Simulation summary

[hybrid DFT (HSE06)] TiPSe, thin (001)-oriented layer, thickness: approx. 12 Å, indexing: ordered cell, substitution: S for outermost Se: calculated electronic band gap = 0.00 eV
[hybrid DFT (HSE06)] Fe2MnGeN (space group I4/mcm, no. 140) (remark: not the ground state; doubtful: it includes the strain energy of another functional's geometry): E_f = 0.26 eV atom⁻¹
[DFT (r2SCAN)] Pd2Au2Bi (space group P4/mbm, no. 127), (100) surface plane, 14.5 Å thick: electron work function = 4.80 eV
[r2SCAN+rVV10] InGaAl2O6 (space group R3m), Zn substituting for Ga, 1 in 4: energy of substitution = 3.04 eV
[hybrid DFT (HSE06)] Ni3AuO (space group Pm-3m, no. 221), Cl substitutional on O, site fraction 1/7: density of states within about 0.4 eV of the Fermi energy = 0.338 states/eV per atom
[hybrid DFT (HSE06)] La4SbN2 (space group P2_1/m, no. 11), neutral Sb vacancy, 28-site supercell, all Δμ = 0 relative to the elemental phases (remark: doubtful: it includes the strain energy of another functional's geometry): ΔEf = 3.78 eV
[r2SCAN+D3(BJ)] Ga4TeS3 (space group P3m1), neutral Te-on-S antisite (site 1 of 3), 32-atom cell, from the pure elements: ΔEf = 0.93 eV
[r2SCAN+D3(BJ)-ATM+SOC] Zr3Ta5C8 (space group Cm, no. 8), neutral Ta vacancy (site 4 of 5), 48-site supercell, all Δμ = 0 relative to the elemental phases (remark: doubtful: it includes the strain energy of another functional's geometry): ΔEf = 5.91 eV
[DFT (PBEsol)] YbAl2Si2 (space group P-3m1, no. 164): cell volume per atom = 19.5 Å3/atom
[hybrid DFT (HSE06)] MgSc2SnO6 (space group R3, no. 146), Cu substitutional on Mg, site fraction 1/4 (remark: doubtful): calculated largest spacing between adjacent energy levels near the Fermi level = 3.146 eV
[DFT (PBEsol)] Sc3FeIn3Ge2 (space group P31m, no. 157), neutral In antisite on the Sc site, supercell size: 27 atoms: density of states within about 0.4 eV of the Fermi energy = 0.511 states/eV per atom
[r2SCAN-L] CuInHfO4 (space group Pmc2_1, no. 26): density of states within about 0.4 eV of the Fermi energy = 0.214 states/eV per atom